Computed values

We ran r²SCAN on InMoO4F (space group C2/m) (-3% uniaxial strain along [001]) and found that its theoretical band gap is 4.40 eV. When YAlO2S (space group P4mm) is calculated with DFT-LDA, the theoretical band gap is 3.40 eV.